At the RPBE ΔSCF on r2SCAN+rVV10 geometries level, a surface Mo atom (bonded to 2 O and 10 Mo, and to C of the adsorbate; 1.1 Å below the adsorbate-free surface's top heavy atom) beside reacted AlMe2Cl (split into CH3AlCl (on Mo and O) and CH3 (on Mo)) on Mo(110), with half a layer of O in threefold hollows (2×1) (coverage 0.89 per nm²) (remark: its lab check passed, but had no case like this; other products may be lower) shows a core-level Mo 3d5/2 binding energy (from the Fermi level, calibrated to one measured line) of 228.31 eV and a core-level Mo 3d5/2 binding-energy shift (relative to the substrate's own line) of 0.41 eV.